{"compound": "180° domain wall of (010) orientation in ZrO2 in its polar orthorhombic Pca2_1 structure", "system": "with the tetragonal pattern reversed and the polar layers in register, which is locally Pbca, strained across the polar axis by 0% along a and +3% along b", "method": "r2SCAN+rVV10", "remark": "not checked against measurements", "domain wall formation energy per unit area [mJ/m²]": 5.6, "domain-wall migration barrier for a one-step shift of the whole wall, with O staying in its cation tetrahedron [mJ/m²]": 479.7, "lattice depinning field of a rigid domain wall at 0 K for the path keeping oxygen in its cation tetrahedron [MV/cm]": 25, "cross-wall polarization change (O staying in its cation tetrahedron) [μC cm⁻²]": 97.5, "expansion perpendicular to the domain wall [pm]": -3}